Calculated properties

Calculations on YNiIn₂(010) surface (Cmcm, no. 63) with PET-MAD yield a transition-state energy for splitting NH3 by a learned potential, which relaxed the structures of -0.03 eV, an adsorption energy of whole NH3 by a learned potential, which relaxed the structures of -1.13 eV and an energy of NH3's fragments side by side by a learned potential, which relaxed the structures of -0.95 eV.